DFT results

| Crystal | Space group | Case | Method | Remark | Result |
|---|---|---|---|---|---|
| tetragonal (P42/nmc) ZrO2:Y with Y at a cation-site fraction of 12.5% and compensating V_O at an O-site fraction of 3.12% | - | lattice-matched to the polar phase's (111) plane under -2% biaxial strain, own minimum-energy orientation, cation disorder from a single Zr28Y4O62 SQS | r²SCAN | the same calculation in r2SCAN+rVV10 missed its lab check; the tetragonal cell is distorted, and is tetragonal only on average | one third of the trace of the static dielectric tensor at fixed strain 34.3; strain-clamped static relative permittivity normal to the film, c axis at about 55° to the normal 38.8; lowest eigenvalue of the clamped static dielectric tensor 27.5; intermediate principal component of the static permittivity tensor (clamped) 35.3; largest principal static dielectric constant at fixed strain 40.1 |
| gaseous AlHEt | - | name: ethylhydridoaluminium | ωB97M-V//ωB97X-D3(BJ) | - | adiabatic ionization potential 6.38 eV |
| RuCl4 adsorbed on Ru(0001) | - | - | r2SCAN+rVV10//rev-vdW-DF2 | the same calculation in rev-vdW-DF2 missed its lab check on binding energies; may be bound too weakly, as this method favours another spin | harmonic ΔG_ads at 200 °C, 10 Pa -5.30 eV; harmonic ΔG_ads at 300 °C, 10 Pa -5.01 eV; harmonic ΔG_ads at 400 °C, 10 Pa -4.73 eV |
| the aqueous conversion of [In(C2O4)(OH)(H2O)3] (octahedral, singlet, ligand bound by 2 carboxyl O) to [In(C2O4)(OH)(H2O)4] (pentagonal bipyramidal, singlet, ligand bound by 2 carboxyl O) | - | balanced by liquid water; ligand, in any protonation state: oxalate | ωB97M-V/SMD//B3LYP-D4 with no outer waters | not checked against measurements | standard free energy change ΔG° at 25 °C 14.3 kJ mol⁻¹ |
| the fcc Rh(111) / Si-terminated fluorite CoSi2(111) junction | - | listed from the bottom up, matched at 13:7 surface cells, strained by up to 1.3%, each crystal's close-packed rows turned from the last one's by 5° | r²SCAN | an idealized interface | interlayer spacing between the lower Rh and the upper CoSi2 1.34 angstrom; closest Rh–Si contact across the lower Rh/upper CoSi2 interface 2.29 angstrom; closest Rh–Co contact across the lower Rh/upper CoSi2 interface 2.56 angstrom |
| reaction AlH2(dmap)* → AlH(dmap)* + H* on Al-terminated θ-CuAl2(001) | - | dmap: 1-dimethylamino-2-propoxide | RPBE//rev-vdW-DF2 | - | activation barrier relative to the adsorbed reactant 0.67 eV; transition-state level on the energy profile, with the gas-phase reactant as zero -0.49 eV |
| single Mn atom on freestanding GaS monolayer with one S vacancy in the top S layer | - | - | RPBE on r2SCAN+rVV10 geometries | not checked against measurements; a trap on the path costs more to leave; from below, a trap on the path costs more to leave; leaving the opening costs more | through-sheet diffusion barrier from above, starting at the landing site 1.79 eV; E_a for penetration of the sheet from below, from the landing site 0.64 eV |
| gas-phase dissociative ionization e⁻ + PhPO3H2 → Ph⁺ + PO(OH)2 + 2 e⁻ | - | parent molecule: phenylphosphonic acid | ωB97M-V//ωB97X-D3(BJ) | not checked against measurements | 0 K thermochemical threshold energy 12.48 eV |
| wurtzite ZnO | No. 186 | V_Zn-N_O pair, charge +1, spin 1, about C1 symmetry, nucleus: Zn with 3 O at 1.92 to 1.94 Å and 1 N at 2.16 Å, 2.16 Å from the atom with the most spin | DD-PBE0 on HSE06 geometries | the isotropic part lacks core polarization | isotropic hyperfine coupling constant of ⁶⁷Zn 16.7 MHz; ⁶⁷Zn dipolar hyperfine coupling T (A∥ = a_iso + 2T) 3.14 MHz |
| corundum (Al2O3) | - | point defect Zn_Al | r2SCAN with HSE06 band edges | a further charge may be stable; this method missed its lab check | most positive stable charge state 0.00 e; lowest stable charge state -1 e |
| *CH2CHCHCH2O → *CH2CHCHCHO + *H over Rh(211) | - | - | RPBE//rev-vdW-DF2 | not checked against measurements | energy change of the surface reaction, each species adsorbed on its own -0.82 eV |
| gas-phase dissociation PH(OMe)⁺ → PH⁺ + OCH3 | - | - | ωB97M-V//ωB97X-D3(BJ) | not checked against measurements | dissociation energy at 0 K 5.56 eV |
| amorphous InGaZnO4 | - | H atom (neighbours Zn at 1.71 Å (which has 3 O), In at 1.82 Å (4 O); nearest O at 2.59 and 2.68 Å) at an O vacancy holding two H (charge 0; as two H on metals; the missing O was bonded to 2 In, 1 Ga and 1 Zn; nearest metals In at 2.1 Å, Zn at 2.2 Å, Ga at 2.3 Å, In at 2.6 Å and Zn at 3.0 Å) | r²SCAN | such values missed their lab check, which had only other elements; a learned potential made the glass | ²H C_Q 0.071 MHz; EFG tensor asymmetry 0.26 |
| AlN | No. 186 | ordered Y-for-Al substitution (1 per 8 Al sites), hexagonal wurtzite, P3m1-symmetric Al7YN8 cell with no net charge, stretched along [0001], free of lateral and shear stress | r²SCAN | - | ε_trans along [2-1-10] at ε_axial = +1% -0.2 %; ε_trans along [2-1-10] at ε_axial = +2.5% -0.6 %; ε_trans along [2-1-10] at ε_axial = +5% -1.0 %; ε_trans along [2-1-10] at ε_axial = +7.5% -1.5 %; ε_trans along [2-1-10] at ε_axial = +10% -1.8 %; ε_trans along [2-1-10] at ε_axial = +12.5% -2.1 % |
| amorphous indium gallium oxide with an atomic In:Ga ratio of 3:1 | - | O atom (bonded to 2 In and 1 Ga at 1.93 to 2.18 Å), quenched, defect-free, sample ID 4 | r2SCAN with semicore states | such values missed their lab check; a learned potential made the glass | C_Q(¹⁷O) 3.66 MHz |
| a-Ir35Si65 | - | melt-quenched, static structure | r2SCAN + Kubo-Greenwood on PBEsol geometries | this method missed its lab check on glasses; the true value may be far higher, owing to localization; such Si-rich glasses come out far too low; a learned potential made the glass | residual resistivity 452 μΩ·cm |